Calculated properties

unsupported (101) nanosheet comprising 6 cationic layers of t-HfO₂ (P42/nmc), indexed on a 3.6 × 3.6 × 5.2 Å cell, with 2 H2O taken up on each face per 45 Å² cell / r2SCAN on r2SCAN+rVV10 geometries (remark: the same calculation in r2SCAN+rVV10 missed its lab check) / surface energy (mean of both faces, relative to the crystal and free H2O at 0 K) 0.24 J/m² / energy change from the bare film (per H2O taken up, negative if favorable) -1.497 eV
a free-standing (011) film of 16 cation layers cut from monoclinic (P21/c) ZrO2, bare / r2SCAN+rVV10 (remark: not checked against measurements) / surface energy (mean of both faces) 1.80 J/m² / energy relative to the bulk monoclinic (P21/c) phase 266.6 meV per cation / magnitude of the difference between its faces' vacuum levels 0.00 eV
M-phase (P21/c) Hf₀.₅Zr₀.₅O₂ (011) film with 8 layers of metal ions and vacuum on both sides, Hf and Zr in alternate planes, at -1.5% biaxial strain, bare / HSE06 on r2SCAN+rVV10 geometries (remark: not checked against measurements) / surface energy (mean of both faces, relative to the equally strained crystal) 1.57 J/m² / energy relative to the bulk monoclinic (P21/c) phase without strain 467.2 meV per cation / energy of the equally strained crystal that it was cut from relative to the bulk monoclinic (P21/c) phase without strain 21.4 meV per cation / magnitude of the difference between its faces' vacuum levels 0.14 eV